compound, symmetry, case, theory, theoretical Eg^dir [eV]
TaVO5, I4mm, -, rSCAN, 0.384
Ge3Si3N8, Cc, "+2.4% biaxial strain in the (001) plane, other dimensions held", GGA-PBE, 2.718